Simulation summary

According to PBE, ordered Cd0.25Zn0.75S0.5Se0.5 [P3m1, no. 156] has an elastic stiffness c13 of 35.21 GPa, an elastic stiffness c33 of 113.2 GPa and an elastic stiffness c44 of 20.55 GPa.
At the PBEsol level, a neutral As-on-Al antisite defect (AsAl) (next to 1 As and 3 P) in Al3P2As [P3m1, no. 156] (-1.2% equibiaxial strain in (0001) ∥ cubic {111}, supercell size: 24 atoms, pure elemental reservoirs) shows an energy of formation of 2.44 eV.
At the HSE06+D3(BJ) level, Cs5AgSeS2 [Cm, no. 8] (remark: doubtful: it includes the strain energy of another functional's geometry) shows an energy of mixing ΔE_mix (reference states: Cs5AgSe3 and Cs5AgS3, both in space group P31m) of -1.560 meV/atom.
According to HSE06@PBE, a (001) film of ZrO2 (ca. 14 Å thick) has an EA of 2.10 eV.
According to PBE+D3(BJ), a sheet of ordered WSe1.5S0.5 [Cm, no. 8] (number of layers: 2) has a cleavage energy Ecl of 0.58 J/m^2.
At the r²SCAN+D3(BJ) level, Cu2NF [P-4m2, no. 115] shows a D(E) averaged from about 0.4 eV below to about 0.4 eV above EF of 0.343 states/eV per atom.
According to revTPSS, a neutral N vacancy (site 5 of 6) in Sc2InAl3N6 [Amm2] (24-atom cell, from the pure elements) (remark: doubtful: it includes the strain energy of another functional's geometry) has an energy of formation of 2.71 eV.
According to LDA, Ga at the Si position (GaSi) (site 3 of 4) in ordered Hf0.5Ti0.5Si2 [Amm2, no. 38] (25% Ga substitution) has a D(E) averaged from about 0.4 eV below to about 0.4 eV above EF of 0.289 states/eV per atom.